Task: estimate the PBEsol result for orthorhombic HfZrTi2O8 (Imm2, #44).
Answer: density 5.970 g/cm³, mean distance to the nearest neighbour 1.965 Å, lattice constant a 6.663 Å, lattice constant b 6.679 Å, lattice constant c 6.168 Å and mean distance from Hf to its 6 nearest neighbours 2.064 Å

Task: estimate the PW91 result for the (110) surface of MnRh (Pm-3m) (4.2 Å film) (remark: doubtful: it includes the strain energy of another functional's geometry).
Answer: surface energy 2.05 J/m2

Q: What does revPBE give for orthorhombic Si2GeO6 (C222, #21) (remark: doubtful: it includes the strain energy of another functional's geometry)?
A: The energy of mixing from SiO2 and GeO2 in the P6222 structure is 5.058 meV/atom.

Q: What does r2SCAN give for a substitutional phosphorus atom (PC) in lonsdaleite (C) (1 in 48) (remark: doubtful: it includes the strain energy of another functional's geometry)?
A: The substitution energy is 6.36 eV.